According to r2SCAN, paraelectric tin hexathiohypodiphosphate has a magnetization M of 0.00 μ_B/atom.

At the r2SCAN level, BiMnMg in P2_1/m, #11 shows a magnetization M of 0.00 μ_B/atom.

At the r2SCAN level, Au2Ti in I4/mmm, #139 shows a magnetization M of 0.00 μ_B/atom.

According to r2SCAN, IrNb2B2 in Pnnm, #58 has a magnetization M of 0.00 μ_B/atom.

At the r2SCAN level, TiRu2Si in Fm-3m, #225 shows a magnetization M of 0.00 μ_B/atom.

According to r2SCAN, PtRhMn6 in P4/mmm, #123 has a magnetization M of 0.89 μ_B/atom.

At the r2SCAN level, La6Co2Ag in Immm shows a magnetization M of 0.00 μ_B/atom.

According to r2SCAN, Sr5B4TeO14 in P4/mnc, #128 has a magnetization M of 0.00 μ_B/atom.

At the r²SCAN+rVV10 level, Zn3Rb2F8 in C2/m, #12 shows a magnetization M of 0.00 μ_B/atom.

At the rev-vdW-DF2 level, magnesium gallium selenide in R-3m, #166 shows a magnetization M of 0.00 μ_B/atom.

According to HSE06, Gd7LuNi8O16 in P-1 has a magnetization M of 0.28 μ_B/atom.

According to r²SCAN+rVV10, ordered ZnTe0.125Se0.875 in F-43m, #216 has a magnetization M of 0.00 μ_B/atom.